Computed values

With DFT-r2SCAN, we obtain for Ba2MgAg4Al3 (P-4m2, #115) a width of hyperbolic range of 0.00 eV and a mean interband ε2 from 800 to 2500 nm of 37.
With DFT-r2SCAN, we obtain for SrMgAl (Imma) a width of hyperbolic range of 0.00 eV and a mean interband ε2 from 800 to 2500 nm of 35.
With DFT-r2SCAN, we obtain for CaY2GaO (P4/mmm, #123) a width of hyperbolic range of 0.08 eV and a mean interband ε2 from 800 to 2500 nm of 12.
With DFT-r2SCAN, we obtain for YCoRu (Imma) a width of hyperbolic range of 0.00 eV and a mean interband ε2 from 800 to 2500 nm of 48.